formula  functional  hydrogenic donor binding energy [meV]  hydrogenic donor radius [angstrom]  static dielectric constant for point-charge screening
burnt lime  r²SCAN  66.25  7.6  14.0